r2SCAN meta-GGA run on Ce₂Ni₃PtSi₄ (P4̄m2) finished: mean atomic volume = 16 Å3/atom